{"formula": "R3m NiS(11-20) on P21/m HfS3(001), fit 2", "xc": "r2SCAN+rVV10", "remark": "this method failed a lab check: work of separation", "work of separation [J/m²]": 0.317}
{"formula": "ilmenite-type CaSnO3(0001) deposited on trigonal HfSe2(0001)", "xc": "r2SCAN+rVV10", "work of separation [J/m²]": 0.357, "shortest distance across [Å]": 3.11, "interface dipole [eV]": -0.473}
{"formula": "Pmmn Ag3Sn(100) on Fm-3m Al(111)", "xc": "r2SCAN+rVV10", "work of separation [J/m²]": 1.69, "shortest distance across [Å]": 2.62, "contact potential [eV]": 0.370}
{"formula": "β-Mn-type Mo3Al2C(100) deposited on tetragonal WB(001)", "xc": "r2SCAN+rVV10", "work of separation [J/m²]": 4.20, "shortest distance across [Å]": 1.65, "contact potential [eV]": -0.342}